DFT results

LaZnTl (P6_3/mmc) / r2SCAN meta-GGA / wavelength at the reflectance minimum 400 nm / reflectivity at the bottom of the spectral dip 39 %
Ni4Zn8In (I4/mmm) / r2SCAN meta-GGA / wavelength at the reflectance minimum 440 nm / reflectivity at the bottom of the spectral dip 53 %
MgTaRu2 (Fm-3m) / r2SCAN meta-GGA / wavelength at the reflectance minimum 520 nm / reflectivity at the bottom of the spectral dip 47 %
Mg3Ni20B6 (Fm-3m) / r2SCAN meta-GGA / wavelength at the reflectance minimum 400 nm / reflectivity at the bottom of the spectral dip 45 %
La2MgCu (P4/mmm) / r2SCAN meta-GGA / wavelength at the reflectance minimum 520 nm / reflectivity at the bottom of the spectral dip 54 %
ErMg (Pm-3m) / r2SCAN meta-GGA / wavelength at the reflectance minimum 480 nm / reflectivity at the bottom of the spectral dip 51 %
YScZn2 (P4/mmm) / r2SCAN meta-GGA / wavelength at the reflectance minimum 410 nm / reflectivity at the bottom of the spectral dip 45 %
Sc6TeSe2S3 (C2/m) / r2SCAN meta-GGA / wavelength at the reflectance minimum 420 nm / reflectivity at the bottom of the spectral dip 17 %
La3Mg2Pd4 (C2/m) / r2SCAN meta-GGA / wavelength at the reflectance minimum 430 nm / reflectivity at the bottom of the spectral dip 42 %
SrAgSn3 (I4mm) / r2SCAN meta-GGA / wavelength at the reflectance minimum 660 nm / reflectivity at the bottom of the spectral dip 53 %
Ti3Nb3Ge2Si (P-62m) / r2SCAN meta-GGA / wavelength at the reflectance minimum 440 nm / reflectivity at the bottom of the spectral dip 41 %
YScIr4 (F-43m) / r2SCAN meta-GGA / wavelength at the reflectance minimum 740 nm / reflectivity at the bottom of the spectral dip 60 %